Crystal & Symmetry & System & Theory & Remark & Result \\
\hline
TaVCN & P3m1 & - & r2SCAN meta-GGA & - & density of states within about 0.2 eV of the Fermi energy 0.633 states/eV per atom; mean carrier speed at the Fermi energy 3.178 10⁵ m/s \\
SnCd2Se2Te & P3m1 & at 3 GPa & r2SCAN meta-GGA & - & density of states within about 0.2 eV of the Fermi energy 0.124 states/eV per atom \\
hexagonal Cd3B2Sn3C2 & P-6m2 & +1.6% (0001) biaxial strain, out-of-plane dimension fixed & DFT-LDA & doubtful & density of states within about 0.2 eV of the Fermi energy 0.245 states/eV per atom \\
trigonal InBSbAs & P3m1 & - & WC & - & density of states within about 0.2 eV of the Fermi energy 0.070 states/eV per atom \\
cubic AuZnGa intermetallic & F-43m & - & LDA (VWN) & - & density of states within about 0.2 eV of the Fermi energy 0.336 states/eV per atom; mean carrier speed at the Fermi energy 11.95 10⁵ m/s \\
HfSnSe2Te2 & - & two-dimensional structure, in the HfTiSe2Te2 lattice & r2SCAN meta-GGA & - & density of states within about 0.2 eV of the Fermi energy 0.159 states/eV per atom \\
trigonal CoIr2 intermetallic & P-3m1 & (0001) biaxial strain, ε = +2% & r2SCAN meta-GGA & - & density of states within about 0.2 eV of the Fermi energy 0.997 states/eV per atom; mean carrier speed at the Fermi energy 4.671 10⁵ m/s; degree of spin polarisation around E_F -21.84 %; maximum local spin moment 1.851 μ_B \\
rhombohedral ordered Si0.5Ge0.2Sn0.3 & R3m & - & DFT (PBEsol) & doubtful & density of states within about 0.2 eV of the Fermi energy 0.143 states/eV per atom \\